Computed values

Compound, System, Method, Remark, ¹⁷O isotropic hfcc [MHz], ¹⁷O hyperfine coupling Axx (smallest-magnitude principal value) [MHz], Oxygen-17 principal hyperfine parameter A of intermediate magnitude [MHz], Largest-magnitude principal component of the oxygen-17 hyperfine interaction [MHz]
a-InGaZnO₄ at a low density of 5.24 g/cm³, "O atom (neighbours Zn at 2.06 Å (which has 4 O), Ga at 2.09 Å (5 O), In at 2.15 Å (3 O), In at 2.19 Å (5 O); 4.33 Å from the defect) at an O vacancy holding one H (charge 0; as H on metal; the missing O was bonded to 2 In and 1 Ga; nearest metals Ga at 1.9 Å, In at 2.3 Å, In at 2.4 Å, In at 2.9 Å and Ga at 3.2 Å)", r2SCAN, not checked against measurements; a learned potential made the glass; this form is never the stable one in HSE06, -104, -92.0, -93.0, -127
amorphous Ga-Zn oxide (Ga:Zn = 1:2), "O atom (neighbours Ga at 1.87 Å (which has 3 O), Zn at 1.92 Å (4 O), Zn at 2.02 Å (4 O), Zn at 2.17 Å (5 O); 3.15 Å from the defect) at an O vacancy holding one H (charge 0; as H on metal; the missing O was bonded to 2 Ga and 1 Zn; nearest metals Ga at 1.7 Å, Ga at 2.0 Å, Zn at 2.1 Å, Zn at 2.5 Å and Zn at 3.4 Å)", HSE06 on r2SCAN geometries, not checked against measurements; a learned potential made the glass; this form is never the stable one in HSE06, -45.0, -36.1, -36.4, -62.5
amorphous In-Ga-Zn oxide (In:Ga:Zn = 3:1:2), "O atom (neighbours Ga at 1.88 Å (which has 3 O), Ga at 1.90 Å (4 O), Ga at 1.95 Å (4 O); 2.96 Å from the defect) at an O vacancy with one H 2.2 Å away (charge 0; as H on metal; the missing O was bonded to 2 In and 1 Ga; the metals nearest to the vacant site are Ga at 1.7 Å, In at 2.0 Å, In at 2.4 Å, Ga at 3.4 Å and Zn at 3.5 Å)", HSE06 on r2SCAN geometries, not checked against measurements; a learned potential made the glass; this form is never the stable one in HSE06, -45.9, -37.2, -37.7, -62.8
a-In–Ga–Zn–O with cation ratio In:Ga:Zn = 4:2:3, "O atom (neighbours Ga at 1.93 Å (which has 5 O), Zn at 1.94 Å (4 O), Ga at 2.03 Å (5 O), In at 2.29 Å (4 O); 3.26 Å from the defect) at an O vacancy holding one H (charge 0; as H on metal; the missing O was bonded to 3 In; nearest metals In at 2.1 Å, In at 2.2 Å, In at 2.3 Å, Ga at 3.0 Å and Zn at 3.4 Å)", r2SCAN, not checked against measurements; a learned potential made the glass; it may ionize in a larger cell; this form is never the stable one in HSE06, -131, -120, -120, -152
amorphous indium gallium oxide with an atomic In:Ga ratio of 1:1, "O atom (neighbours Ga at 1.85 Å (which has 4 O), Ga at 1.89 Å (4 O), In at 2.15 Å (3 O); 3.87 Å from the defect) at an O vacancy holding one H (charge 0; as H on metal; the missing O was bonded to 3 In and 1 Ga; nearest metals Ga at 2.1 Å, In at 2.5 Å, In at 2.7 Å, In at 3.2 Å and In at 3.2 Å)", r2SCAN, not checked against measurements; a learned potential made the glass; this form is never the stable one in HSE06, -49.7, -39.7, -40.2, -69.2
a-In–Ga–Zn–O with cation ratio In:Ga:Zn = 5:1:6, "O atom (neighbours Zn at 1.94 Å (which has 4 O), Zn at 1.96 Å (4 O), In at 2.10 Å (6 O); 3.28 Å from the defect) at an O vacancy holding one H (charge 0; as H on metal; the missing O was bonded to 2 In and 2 Zn; nearest metals In at 1.7 Å, In at 2.1 Å, Zn at 2.5 Å, Zn at 2.7 Å and Zn at 2.9 Å)", LAK on r2SCAN geometries, not checked against measurements; a learned potential made the glass; it may ionize in a larger cell; this form is never the stable one in HSE06, -32.2, -24.2, -24.3, -48.0
amorphous Ga-Zn oxide (Ga:Zn = 5:1), "O atom (neighbours Ga at 1.80 Å (which has 3 O), Ga at 1.91 Å (5 O), Ga at 1.95 Å (5 O); 3.27 Å from the defect) at an O vacancy holding one H (charge 0; as H on metal; the missing O was bonded to 2 Ga and 1 Zn; nearest metals Ga at 1.6 Å, Ga at 1.9 Å, Zn at 2.3 Å, Ga at 3.0 Å and Ga at 3.3 Å)", HSE06 on r2SCAN geometries, not checked against measurements; a learned potential made the glass; this form is never the stable one in HSE06, -42.1, -31.5, -32.3, -62.5
a-In–Ga–Zn–O with cation ratio In:Ga:Zn = 1:1:2, "O atom (neighbours Ga at 1.82 Å (which has 4 O), Zn at 1.93 Å (4 O), In at 2.17 Å (4 O); 3.04 Å from the defect) at an O vacancy holding one H (charge 0; as H on metal; the missing O was bonded to 1 In and 2 Zn; nearest metals Zn at 1.7 Å, Zn at 2.0 Å, In at 2.3 Å, Zn at 3.0 Å and Zn at 3.1 Å)", LAK on r2SCAN geometries, not checked against measurements; a learned potential made the glass; this form is never the stable one in HSE06, -98.0, -79.0, -79.0, -136
a-In–Ga–Zn–O with cation ratio In:Ga:Zn = 1:4:1, "O atom (neighbours Ga at 1.83 Å (which has 4 O), Ga at 1.86 Å (3 O), Ga at 1.89 Å (4 O); 4.01 Å from the defect) at an O vacancy holding one H (charge 0; as H on metal; the missing O was bonded to 1 In, 1 Ga and 1 Zn; nearest metals Zn at 2.3 Å, Ga at 2.4 Å, In at 2.6 Å, Ga at 2.9 Å and Zn at 3.1 Å)", LAK on r2SCAN geometries, not checked against measurements; a learned potential made the glass; this form is never the stable one in HSE06, -63.1, -50.0, -50.2, -89.1
amorphous indium gallium oxide with an atomic In:Ga ratio of 1:5, "O atom (neighbours Ga at 1.83 Å (which has 4 O), Ga at 1.85 Å (3 O), Ga at 2.02 Å (5 O); 3.01 Å from the defect) at an O vacancy (charge +1; the missing O was bonded to 3 Ga; nearest metals Ga at 1.9 Å, Ga at 2.0 Å, Ga at 2.4 Å, Ga at 2.9 Å and In at 3.7 Å)", HSE06 on r2SCAN geometries, not checked against measurements; a learned potential made the glass; this form is never the stable one in HSE06, -29.8, -20.9, -21.3, -47.3
a-In–Ga–Zn–O with cation ratio In:Ga:Zn = 10:1:1, "O atom (neighbours Ga at 1.85 Å (which has 4 O), In at 2.05 Å (4 O), In at 2.46 Å (6 O); 3.06 Å from the defect) at an O vacancy (charge +1; the missing O was bonded to 3 In; nearest metals In at 2.2 Å, In at 2.3 Å, In at 2.8 Å, Zn at 3.6 Å and In at 3.7 Å)", LAK on r2SCAN geometries, not checked against measurements; a learned potential made the glass; it may ionize in a larger cell; this form is never the stable one in HSE06, -42.6, -32.7, -33.1, -62.0
amorphous In-Ga-Zn oxide (In:Ga:Zn = 1:3:2), "O atom (neighbours Ga at 2.01 Å (which has 5 O), Zn at 2.04 Å (4 O), In at 2.20 Å (4 O), In at 2.20 Å (5 O); 3.93 Å from the defect) at an O vacancy holding one H (charge 0; as H on metal; the missing O was bonded to 1 In and 2 Ga; nearest metals Ga at 1.8 Å, Ga at 2.0 Å, In at 2.4 Å, Zn at 3.3 Å and In at 3.6 Å)", LAK on r2SCAN geometries, not checked against measurements; a learned potential made the glass; this form is never the stable one in HSE06, -125, -106, -106, -161